- bare Ru(0001), reaction [C6H6N]* + Hf(MeCp)2Me(OMe) → Me* + [C6H6N]Hf(MeCp)2(OMe)* (Hf(MeCp)2Me(OMe) = methoxo(methyl)bis(methylcyclopentadienyl)hafnium) at a full inhibitor layer of aniline (bound by aniline → C6H6N* + ½ H2; 1.9 per nm²), 1.57 nm² cell: r²SCAN+rVV10 Bader charge of the reacting Ru atom at the transition state 0.11 e, Bader charge of the reacting N atom at the transition state -1.13 e, Bader charge of the reacting Hf atom at the transition state 2.29 e, Bader charge of the reacting C atom at the transition state -0.41 e